With r2SCAN+rVV10, we obtain for a surface O atom (bonded to H and 2 Hf; donating an H bond to F; 0.4 Å below the adsorbate-free surface's top heavy atom) beside reacted MoF6 (split into F5Mo (on O) and F (on Hf)) on monoclinic HfO₂(001) after amination, with bridge-bonded NH₂ at 3.8 nm⁻² and bridge-bonded OH at 3.8 nm⁻² (surface coverage 0.95 nm⁻²) (remark: the surface is metastable, as it has a lower form; other products may be lower) a bond length O-H of 0.98 Å, a shortest bond length O-Hf of 2.06 Å, a longest bond length O-Hf of 2.12 Å and a hydrogen-bond length from H to its acceptor (donated to F) of 1.68 Å.